DFT results

Within PBEsol, a neutral missing germanium atom (next to 3 Co and 6 Mn) in MnCoGe (P31m, trigonal) (27-atom cell) is found to have a density of electronic states g(E) within roughly 0.4 eV on either side of the Fermi level of 0.698 states/eV per atom, a spin polarization near the Fermi level of -24.01 %, a total spin moment ms of the cell of 35.98 Bohr magnetons and a maximum site-projected spin moment of 3.248 Bohr magnetons. The (100) surface of RbNaS (P4/nmm) (11.6 Å film) was studied in SCAN, where its VBM depth below vacuum equals 3.83 eV. AgIn2SbTe2 (Cmc21, orthorhombic) was studied in HSE06, where its formation enthalpy equals -0.27 eV atom⁻¹. Within r2SCAN+SOC, ErAgW2O8 (C2/m, monoclinic) is found to have a calculated energy of the lowest unoccupied state relative to the highest occupied state of 2.362 eV.